DFT results

transition-state theory on r2SCAN+rVV10 run on bare Ru(0001), HfI4 adsorbed on a full inhibitor layer of trimethoxy(propyl)silane (bound by Si(nPr)(OMe)3 → SiC6H15O3* + ½ H2; 1.9 per nm²), less one molecule per cell,, 1.57 nm² cell, gas at 10 Pa (remark: not checked against measurements; with estimated vibrations) finished: log10 θ_eq of the intact molecule at 250 °C, neglecting reactions = 0.0
transition-state theory on HSE06-D3(BJ)//r2SCAN+rVV10 run on amorphous Al2O3 with 7.2 OH per nm², tetrakis(dimethylamido)hafnium adsorbed on a full inhibitor layer of acetic acid (bound by AcOH + OH* → C2H3O2* + H2O; 5.4 per nm²), 1.11 nm² cell, gas at 10 Pa (remark: not checked against measurements; one patch of a glass that a learned potential made; the reference layer relaxed to a lower form; the slab has a lower form; with estimated vibrations) finished: log10 θ_eq of the intact molecule at 250 °C, neglecting reactions = -10.5
transition-state theory on rev-vdW-DF2//r2SCAN+rVV10 run on amorphous HfO2 surface with an OH density of 6.7 nm⁻², dichlorobis(cyclopentadienyl)hafnium adsorbed on a full inhibitor layer of butanethiol (bound by BuSH + OH* → C4H9S* + H2O; 3.3 per nm²), 1.19 nm² periodic slab, gas held at 10 Pa (remark: not checked against measurements; one patch of a glass that a learned potential made; with estimated vibrations) finished: log10 θ_eq of the intact molecule at 250 °C, neglecting reactions = -7.5
transition-state theory on r2SCAN+rVV10 run on amorphous Si3N4 with surface densities of 4.3 NH2 and 4.3 NH per nm², HfCl4 adsorbed on a full inhibitor layer of butanoic acid (bound by nPrCOOH + NH2* → C4H7O2* + NH3; 4.3 per nm²), less one molecule per cell,, 1.16 nm² periodic slab, gas held at 10 Pa (remark: not checked against measurements; one patch of a glass that a learned potential made; the slab has a lower form; with estimated vibrations) finished: log10 θ_eq of the intact molecule at 250 °C, neglecting reactions = 0.0
transition-state theory on optB88-vdW//r2SCAN+rVV10 run on clean Cu(111), bis(cyclopentadienyl)ruthenium adsorbed on a full inhibitor layer of butylphosphonic acid (bound by BuPO3H2 → PC4H10O3* + ½ H2; 5.4 per nm²), less one molecule per cell,, 1.48 nm² periodic slab, gas held at 10 Pa (remark: not checked against measurements; the reference layer relaxed to a lower form; with estimated vibrations) finished: log10 θ_eq of the intact molecule at 250 °C, neglecting reactions = -7.2
transition-state theory on rev-vdW-DF2//r2SCAN+rVV10 run on amorphous SiO2 surface with an OH density of 4.1 nm⁻², AlCl3 adsorbed, 1.45 nm² periodic slab, gas held at 10 Pa (remark: not checked against measurements; one patch of a glass that a learned potential made; the reference surface relaxed to a lower form; the slab has a lower form) finished: log10 θ_eq of the intact molecule at 250 °C, neglecting reactions = 0.0
transition-state theory on r2SCAN+rVV10 run on clean Mo(110), tetrakis(dimethylamido)hafnium adsorbed, 1.12 nm² periodic slab, gas held at 10 Pa finished: log10 θ_eq of the intact molecule at 250 °C, neglecting reactions = 0.0
transition-state theory on optB88-vdW//r2SCAN+rVV10 run on bare W(110), WCl5 adsorbed on a full inhibitor layer of bis(dimethylamino)dimethylsilane (bound by SiMe2(NMe2)2 → SiC4H12N* + C2H6N*; 1.3 per nm²), 1.48 nm² cell, gas at 10 Pa (remark: not checked against measurements; it binds more strongly between the inhibitors; the adsorbed precursor is ionized, so this holds only at about one per cell; with estimated vibrations) finished: log10 θ_eq of the intact molecule at 400 °C, neglecting reactions = -3.6
transition-state theory on rev-vdW-DF2//r2SCAN+rVV10 run on bare TiN(100) surface, bis(cyclopentadienyl)ruthenium adsorbed on a full inhibitor layer of pyridine (bound by pyridine → C5H4N* + ½ H2; 4.5 per nm²), 1.78 nm² periodic slab, gas held at 10 Pa (remark: not checked against measurements; with estimated vibrations) finished: log10 θ_eq of the intact molecule at 250 °C, neglecting reactions = -8.0
transition-state theory on r2SCAN+rVV10 run on Cu2O(100) with 5.6 bridging OH/nm² (model of native copper oxide), TiCl4 adsorbed, 1.43 nm² periodic slab, gas held at 10 Pa (remark: not checked against measurements; includes a rearrangement of the surface) finished: log10 θ_eq of the intact molecule at 250 °C, neglecting reactions = -0.6
transition-state theory on rev-vdW-DF2//r2SCAN+rVV10 run on amorphous MoO3 with 4.1 OH per nm² (a model of molybdenum's native oxide), tetrakis(tert-butoxo)hafnium adsorbed, 1.46 nm² cell, gas at 10 Pa (remark: not checked against measurements; one patch of a glass that a learned potential made) finished: log10 θ_eq of the intact molecule at 250 °C, neglecting reactions = -9.4